r2SCAN predicts that Li3Ag2NpS6 (space group C2/m, No. 12) has a partial DOS of Ag 4d states at EF per eV and Ag atom of 0.27, a partial DOS of Np 6d states at EF per eV and Np atom of 0.025, a partial DOS of Np 5f states at EF per eV and Np atom of 0.34 and a partial DOS of S 3p states at EF per eV and S atom of 0.32.
r2SCAN+rVV10 predicts that CrHf3Se8 (space group R-3m, No. 166) has a partial DOS of Cr 3d states at EF per eV and Cr atom of 0.39, a partial DOS of Hf 5d states at EF per eV and Hf atom of 0.078 and a partial DOS of Se 4p states at EF per eV and Se atom of 0.43.
r2SCAN predicts that VNi2Pd (space group I4/mmm, No. 139) has a K0 of 214 GPa.
r2SCAN predicts that YTiP (space group P4/nmm) has a partial DOS of Y 4d states at EF per eV and Y atom of 0.58, a partial DOS of Ti 3d states at EF per eV and Ti atom of 0.83 and a partial DOS of P 3p states at EF per eV and P atom of 0.039.
HSE06 gives Cs2NaScH6 (space group Fm-3m) a calculated minimum vertical gap between the valence and conduction bands of 4.22 eV and a calculated band gap in the presence of spin-orbit coupling of 4.17 eV.
r2SCAN gives K2Ti4O9 (space group C2/m) a slope of Eg versus pressure of 10.1 meV/GPa, a calculated bandgap volume deformation potential αV of -0.70 eV, a calculated dE_g^dir/d ln V of -0.88 eV and a bulk modulus of 68.6 GPa.
r2SCAN predicts that Hf2Zr4C3Sb3 (space group C2/c, No. 15) has a mean atoms-in-molecules (AIM) basin volume for Hf of 13.6 Å³, a mean atoms-in-molecules (AIM) basin volume for Zr of 13.8 Å³, a mean atoms-in-molecules (AIM) basin volume for C of 15.3 Å³ and a mean atoms-in-molecules (AIM) basin volume for Sb of 28.5 Å³.
r2SCAN+rVV10 shifted to the HSE06 gap predicts that KAuI6 (space group P-1, No. 2) has a refractive index in the long-wavelength limit of 2.66, an electronic dielectric constant of 7.06, a real refractive index (589 nm) of 3.47, a birefringence in the long-wavelength limit of 0.382, a Δn(589 nm) of 0.847 and a threshold energy for direct absorption of 1 per micrometer of 1.73 eV.
r2SCAN+U gives BaCoCr2O8 (space group C2/m, No. 12) a density of 3.86 g/cm^3.
r2SCAN+rVV10 predicts that CeScBr6 (space group P-31m, No. 162) has an enthalpy of formation of -2.0 eV per atom.
r2SCAN gives ordered ScIn0.5Ga0.5 (space group P4/mmm, No. 123) a mean Bader charge on scandium atoms of 1.30 e, a mean Bader charge on indium atoms of -1.15 e and a mean Bader charge on gallium atoms of -1.45 e.
r2SCAN gives Sc4Au2In5 (space group P2/m, No. 10) a R at λ = 450 nm of 48 %, a R at λ = 550 nm of 52 %, a R at λ = 633 nm of 56 % and a R at λ = 650 nm of 56 %.